DFT results

r²SCAN run on Si substituting for Al at the coincidence interface of Al3Sc(111) with N-terminated TiN(111), one solute atom per 0.87 nm², matched at 1:4 surface cells, rotated by 0°, TiN strained by -3.4% and -3.4% (remark: not checked against measurements; an idealized interface, with no sites tried inside the TiN) finished: E_seg at the most stable segregation site, relative to a substitutional site in bulk Al3Sc (negative if bound) = -0.18 eV
ωB97M-V/SMD//B3LYP-D4 run on aqueous Si(GeH3)F2-GeH3 + HF reaction (Si–Ge cleavage, SiGe cluster model), 3 additional explicit water molecules, 1 M etchant, associative mechanism (remark: this method missed its lab check; ωB97M-V's barriers for Ge and SiGe are far above those from measured etch rates) finished: free energy of activation ΔG_act (25 °C, max. rise from reactants or any prior minimum) = 62.0 kJ mol⁻¹, lg(k/s⁻¹) per bond from Eyring theory at 25 °C and c(etchant) = 1 mol/L = 1.9, Eyring log(k2/M⁻¹ s⁻¹) per bond at 25 °C and infinite dilution = 1.9
ωB97M-V/SMD//B3LYP-D4 run on aqueous oxidation of the Si-Si bond of SiF-Si at a corner of a ten-atom cage cut from silicon and capped with H, as on a (111) face (a cluster model of silicon) by HO2⁻, 3 additional explicit water molecules, 1 M etchant, stepwise oxidation (remark: this method missed its lab check) finished: Gibbs free energy barrier at 25 °C (largest rise from the reactants or any preceding minimum, including off-path minima) = 63.5 kJ mol⁻¹, lg(k/s⁻¹) per bond from Eyring theory at 25 °C and c(etchant) = 1 mol/L = 1.7, Eyring log(k2/M⁻¹ s⁻¹) per bond at 25 °C and infinite dilution = 4.4
r²SCAN with HSE06 band edges run on zinc-blende SiC, Ni(i) center, chemical potentials referenced to the elemental phases (remark: a lower state may be missing; not checked against measurements) finished: formation energy with the Fermi level at midgap = 3.71 eV, stable charge state q at midgap EF = 0.00 e
scalar-relativistic ωB97M-V run on isolated system of one neutral nitrogen atom and one neutral scandium atom, most stable electronic state found within the spin-unrestricted approach (remark: the basis may hold a barely bound electron too tightly; unlike r2SCAN's) finished: excess of α over β electrons at an interatomic distance of 0.5 Å = 2
rev-vdW-DF2 run on Si-terminated C49-TiSi2(021) slab (cell edges a < c < b) with adsorbed SiF4 finished: longest fluorine-silicon bond length in the adsorbate = 1.58 Å
HSE run on N_O defect in a-In-Ga-Zn-O with a cation ratio of In:Ga:Zn = 1:4:1, O site originally coordinated by three Ga atoms at 1.88, 1.89 and 2.00 Å (remark: a learned potential made the glass; not checked against measurements, and a related check on crystals missed; one site in one model; may include the glass's own relaxation; includes a lasting rearrangement of the glass) finished: ε(-/+) − Ev = 1.54 eV
r²SCAN run on amorphous mixed oxide of indium, gallium and zinc in the atomic proportions 4:1:1, O atom (of a hydroxyl; neighbours In at 2.06 Å (which has 5 O), In at 2.12 Å (6 O); H at 0.974 Å; 0.97 Å from the defect) at interstitial H (charge -1; as a hydroxyl; nearest metals Zn at 2.2 Å, In at 2.4 Å, In at 2.6 Å, Ga at 2.7 Å and Zn at 3.2 Å) (remark: not checked against measurements; a learned potential made the glass; the structure isn't a minimum in HSE06; metals trap two of the electrons, and in HSE06 such forms are almost never as stable as charge +1; includes a lasting rearrangement of the glass; without the cell's charged background, about 0.2 eV higher per unit of positive charge; with the core hole its sign may differ) finished: initial-state O 1s binding energy relative to the average for oxygen in the defect-free film = 0.53 eV, initial-state O 1s core-level shift (CLS) from the same atom's binding energy in the pristine structure = 1.17 eV
ωB97X-D3(BJ) run on gaseous Ir(OMe), name: methoxoiridium finished: internuclear separation R(Ir–O) = 1.854 Å
rev-vdW-DF2//r²SCAN+rVV10 run on clean W(110), tetrakis(dimethylamido)hafnium adsorbed on a full inhibitor layer of 1,3-dimethylimidazol-2-ylidene (bound by IMe → C5H7N2* + ½ H2; 3.4 per nm²), in-plane cell area 1.48 nm² (remark: not checked against measurements) finished: non-dissociative adsorption energy (negative if bound) = -0.59 eV
r²SCAN+rVV10 run on HBr adsorbed on Si(111)-(1×1)-H with monolayer H termination of the top Si atoms, molecularly adsorbed at 0.87 per nm² finished: closest nonbonded H···H contact between adsorbate and surface = 1.88 Å, largest Br-H bond length change, adsorbed minus free molecule = 0.008 Å
optB86b-vdW on r²SCAN geometries run on Ti5Si3 (P63/mcm), Pt on Ti's site, the lowest of the inequivalent sites (remark: not checked against measurements; a lower electronic state may exist) finished: E_sol(Pt), μ_Pt = E_bulk(Pt), μ_Ti = E_bulk(Ti) = 0.41 eV
HSE06 on r²SCAN geometries run on amorphous In-Ga mixed oxide with a molar In-to-Ga ratio of 1:2, O atom (bonded to 3 Ga; 3.92 Å from the defect) at interstitial H (charge +1; as a hydroxyl; nearest metals Ga at 2.4 Å, Ga at 2.5 Å, In at 2.6 Å, In at 2.9 Å and In at 3.1 Å) (remark: such values missed their lab check; a learned potential made the glass) finished: oxygen-17 quadrupolar coupling C_Q = 4.60 MHz
r²SCAN+rVV10 run on amorphous WO3 with 4.1 × 10¹⁴ OH/cm² (model of W native oxide), MoF6 adsorbed, in-plane cell area 1.46 nm² (remark: one patch of a glass that a learned potential made) finished: d(F_ads–H_surf), shortest = 1.83 Å, net Bader charge of the adsorbed molecule = -0.01 e
ωB97M-V/SMD//B3LYP-D4 run on the second transition state in the aqueous cleavage of the Ge-O bond of Ge(OH)3-OGe(OH)3 (a cluster model of GeO2) by NH3, 3 further explicit waters, etchant at 1 mol/L, associative path; at this point: Ge-O forms finished: Ge(central)–O(leaving) Wiberg index = 0.64, IAO partial charge of the central Ge = 1.70 e, net atomic charge of the leaving O from IAO population analysis = -0.95 e, Wiberg bond order (WBO) of the forming germanium–oxygen bond = 0.07
transition-state theory on optB88-vdW//r²SCAN+rVV10 run on TiN (100), bare, reaction [C4H9S]* + MoF6 → F* + [C4H9S]MoF5* at a full inhibitor layer of butanethiol (bound by BuSH → C4H9S* + ½ H2; 5.6 per nm²), surface cell area 1.78 nm², p = 10 Pa (remark: not checked against measurements; from a constrained structure, not a true saddle; its electronic state is in doubt; the adsorbed precursor is ionized, so this holds only at about one per cell; the reference layer relaxed to a lower form; the top may be a constrained point on the way into the layer; with estimated vibrations) finished: Ea(from adsorbed state, 400 °C) in the Arrhenius rate law = 1.89 eV, log k (base 10, k in s⁻¹) for the surface reaction from the adsorbed state at 400 °C = -2.0
r²SCAN+rVV10 run on atomic H adsorbed on Si0.5Ge0.5(100)-(2×1), with one H on each dimer atom, adsorbate loading of 0.82 per nm² (remark: one random arrangement of the alloy; a bond of the surface opens) finished: adsorbate charge state from Bader charge analysis (net charge, electron gain negative) = -0.68 e, adsorption-induced change in vacuum level, ΔE_vac = 0.02 eV, absolute value of the Hirshfeld magnetic moment on the adsorbate = 0.02 Bohr magnetons
PBE0-D3(BJ)//ωB97X-D3(BJ) run on the gas-phase abstraction SiH2I2 + H → SiHI2 + H2 (remark: the same calculation in ωB97M-V missed its lab check on activation energies) finished: activation enthalpy at 298 K relative to the separated reactants on the doublet surface = -3.0 kJ mol⁻¹
ωB97M-V/SMD//B3LYP-D4 run on Int2 (Hf(OH)2F-OHf(OH)3 + H3PO4, Hf–O cleavage, HfO2 cluster model, aq.), 3 further explicit waters, etchant at 1 mol/L, a path on which the metal first binds the new group; at this point: with the bond whole and a new group other than water on the metal finished: Hf(central)–O(leaving) Wiberg index = 0.26, IAO partial charge of the central Hf = 1.79 e, net atomic charge of the leaving O from IAO population analysis = -0.70 e
ωB97X-D3(BJ) run on gaseous MoCl3(NMe2), name: trichloro(dimethylamido)molybdenum finished: shortest Mo–Cl bond length (central atom to ligand) = 2.263 Å, longest Mo(center)–Cl(ligand) distance = 2.269 Å, internuclear separation R(Mo–N) = 1.860 Å, Cl-Mo-Cl bond angle (min.) = 103 degrees, maximum Cl–Mo–Cl valence angle = 122 degrees, smallest angle subtended at molybdenum by its chlorine and nitrogen neighbours = 104 degrees
r²SCAN (VASP) run on BP (F-43m), Si_P at the (111) CTB, rotational twin, charge state -1 (remark: not checked against measurements; uncertain by about 0.005 eV from the potential step across the fault) finished: dopant segregation energy at the site closest to the fault plane, taken from the side of the polar fault with the lower dopant energy, negative values meaning segregation is favored = -0.051 eV
transition-state theory on HSE06-D3(BJ)//r²SCAN+rVV10 run on non-crystalline Si3N4 with 4.3 surface NH2 and 4.3 surface NH per square nanometer, reaction [C4H10O3Si]H* + HfCl4 → [C4H10O3Si]HfCl3* + HCl at a full inhibitor layer of butyltrihydroxysilane (bound by Si(nBu)(OH)3 + NH2* → SiC4H11O3* + NH3; 3.4 per nm²), surface cell area 1.16 nm², p = 10 Pa (remark: not checked against measurements; from a constrained structure, not a true saddle; its edge-sharing tetrahedra may be unusually reactive; one patch of a glass that a learned potential made; the slab has a lower form; the top may be a constrained point on the way into the layer; with estimated vibrations) finished: Ea(from adsorbed state, 250 °C) in the Arrhenius rate law = 0.60 eV, log k (base 10, k in s⁻¹) for the surface reaction from the adsorbed state at 250 °C = 8.6, log10 of the reactive sticking probability at 250 °C = -0.6
harmonic transition-state theory on RPBE//rev-vdW-DF2 run on the reaction COOH* → COH* + O* on Ir(211) finished: base-10 logarithm of the forward reaction rate constant in s⁻¹ at 200 °C = -7.3, base-10 logarithm of the forward reaction rate constant in s⁻¹ at 300 °C = -3.8, base-10 logarithm of the forward reaction rate constant in s⁻¹ at 400 °C = -1.4, log10 of the reverse rate coefficient in s⁻¹ per surface site at 300 °C, for unit coverages of the reacting species = -4.8
HSEsol run on wurtzite ZnO, Sn(Zn) center, lowest formation energy configuration for each q (remark: not checked against measurements) finished: relaxation volume in charge state +1 with the Fermi level at the valence band maximum = 12.4 Å3, relaxation volume (charge state +1, electron reservoir at the CBM) = 14.7 Å3
LAK on r²SCAN geometries run on InGaZnO4 (amorphous, low density, 5.24 g/cm³), O atom (bonded to 2 In and 1 Zn; 2.88 Å from the defect) at interstitial H (charge -1; as a hydroxyl; nearest metals Zn at 2.7 Å, In at 2.7 Å, Ga at 3.0 Å, Ga at 3.1 Å and In at 3.2 Å) (remark: such values missed their lab check; a learned potential made the glass; metals trap two of the electrons, and in HSE06 such forms are almost never as stable as charge +1; includes a lasting rearrangement of the glass) finished: oxygen-17 quadrupolar coupling C_Q = 5.16 MHz
HSE06 on r²SCAN+rVV10 geometries run on HfO2 (polar orthorhombic, No. 29) doped with Y and Nb on 6.25% and 6.25% of the cation sites respectively, unstressed, disorder represented by a single Hf28Y2Nb2O64 quasirandom cell (remark: not checked against measurements) finished: calculated Eg (counting any defect levels) = 4.66 eV
ωB97M-V/SMD//B3LYP-D4 run on second transition state in the aqueous cleavage of the Si-O bond of Si(OH)3-OSiH3 (a cluster model of SiO2) by H2O2 (keeping its O-O bond), 3 further explicit waters, etchant at 1 mol/L, associative path; at this point: Si-O breaks and H transfer finished: Si(central)–O(leaving) Wiberg index = 0.15, IAO partial charge of the central Si = 1.93 e, net atomic charge of the leaving O from IAO population analysis = -0.89 e
r²SCAN+rVV10 run on anatase (TiO2)_8 containing 1 substitutional Sn at Ti positions, (101) film at -2% biaxial strain, space group Cm, the ideal anatase cell's axes (remark: not checked against measurements) finished: lattice constant a = 3.833 Å, unit cell parameter b = 3.716 Å, c-axis lattice constant = 9.621 Å, unit-cell volume per formula unit (V/Z) = 34.24 Å3, largest cell-angle deviation Δθ_max from 90° = 2.4 degrees
r²SCAN-D4//ωB97X-D3(BJ) run on gaseous Mo(cod)(CO)⁻, doublet, anion of: carbonyl(1,5-cyclooctadiene)molybdenum finished: quartet-state electronic energy with respect to the doublet state = 0.39 eV
r²SCAN+rVV10 run on Mn on W's site in free-standing monolayer 2H-WS2 finished: most stable charge state for EF at midgap = 0.00 e
ωB97M-V//ωB97X-D3(BJ) run on gaseous CoCl2(py), name: dichloro(pyridine)cobalt finished: E(anion, optimized) − E(anion, neutral geometry) = -0.09 eV
r²SCAN run on Σ37 (43-70) twin boundary in WC-type TaN finished: radius of the largest sphere that contains no nucleus = 2.03 Å